## α-quartz silica, oxygen self-interstitial, +1 charge state, S = 1/2, symmetry close to C1
PBEsol on HSE06 geometries results
total net spin on oxygen atoms: 1.00 electrons
total net spin on silicon atoms: 0.00 electrons